* InGaAl₂N₄ (#6), Si substitutional on Ga (Si(Ga)), 1 in 4: GGA-PBEsol substitution energy E_sub -0.41 eV
* Ge2Si3 (Cm), P substituting for Si (next to 1 Ge and 3 Si), 1 in 18: GGA-PBE (remark: doubtful: it includes the strain energy of another functional's geometry) substitution energy E_sub 0.48 eV
* TiSnS₄ (#156), Sb substitutional on Sn (Sb(Sn)), 1 in 4: SevenNet-0+D3(BJ) (machine-learned potential) substitution energy E_sub 0.70 eV
* anatase-type tin(IV) oxide, Pd substitutional on Sn (Pd(Sn)), 1 in 10: GGA-PBE (remark: doubtful) substitution energy E_sub 4.48 eV
* GeSiO₄ (#65), Sb substitutional on Ge (Sb(Ge)), 1 in 4: PET-OMat-S (machine-learned potential) substitution energy E_sub 2.93 eV
* W2Ta (P-3m1), Re substituting for Ta, 1 in 9: PET-MAD-S 1.6 (machine-learned potential) substitution energy E_sub -0.06 eV
* TaNb2CN2 (C2), P substituting for C, under +2.4% of biaxial strain in the (100) plane (on the ordered crystal's own axes), 1 in 4: SevenNet-l3i5 (machine-learned potential) substitution energy E_sub 0.48 eV
* Ag6InSn (P4/mmm), As substituting for Sn, 1 in 4: GGA-PBEsol (remark: doubtful: it includes the strain energy of another functional's geometry) substitution energy E_sub 0.34 eV
* AlB2-type molybdenum diboride, S substitutional on B (S(B)), 1 in 16: LDA (remark: doubtful: it includes the strain energy of another functional's geometry) substitution energy E_sub 3.63 eV
* sodium zinc antimonide (#129), Au substitutional on Zn (Au(Zn)), 1 in 8: GGA-PBEsol substitution energy E_sub -0.09 eV
* Ge₂BiSb₃Te₈ (#1), Ga substitutional on Ge (Ga(Ge)) (site 2 of 2), 1 in 4: PET-OMAD-S (machine-learned potential) (remark: doubtful) substitution energy E_sub -0.32 eV
* NaLaScNbO₆ (#12), Ba substitutional on La (Ba(La)), 1 in 4: PET-OMat-S (machine-learned potential) substitution energy E_sub 3.38 eV
* SnSi₃O₈ (#10), Sb substitutional on Si (Sb(Si)) (site 2 of 2), 1 in 12: LDA substitution energy E_sub 7.09 eV
* M'-yttrium orthotantalate (#13), N substitutional on O (N(O)) (4-fold site), 1 in 16: r²SCAN (remark: doubtful: it includes the strain energy of another functional's geometry) substitution energy E_sub 5.31 eV
* TaRu₂Al (#123), Ir substitutional on Ru (Ir(Ru)), 1 in 16: revPBE (remark: doubtful: it includes the strain energy of another functional's geometry) substitution energy E_sub 0.01 eV
* indium trifluoride (#167), Pb substitutional on In (Pb(In)), 1 in 8: rVV10 (remark: doubtful: it includes the strain energy of another functional's geometry) substitution energy E_sub 2.01 eV